DFT results

With MACE-MPA-0 (machine-learned potential), we obtain for the Mo-W-Al compound MoW₆Al (P4/mmm, no. 123) a bulk modulus of 299 GPa.
Calculations on the sodium silver hafnium telluride NaAg₃HfTe₄ (P-43m, no. 215) with AM05 yield a bulk modulus of 30 GPa.
With PBEsol, we obtain for Ca2CN2H2 (P-3m1) (on the lattice of Sr2CN2H2) a bulk modulus of 24 GPa.
With PET-OMat-S (machine-learned potential), we obtain for the Ti-Os-Fe-Al compound TiOsFeAl (F-43m, no. 216) a bulk modulus of 201 GPa.